Compound; Case; Method; Remark; Ti 2p binding energy minus that of titanium substituting for zirconium in charge state 0 [eV]
m-zirconia; vacancy–titanium complex (v_O–Ti_Zr), charge +2, on the O site with 3 Zr at 2.05 to 2.16 Å, atom: Ti with 6 O at 1.89 to 2.27 Å, part of the defect; PBEsol ΔSCF on r2SCAN geometries; such values missed their lab check, which had only other elements; 0.34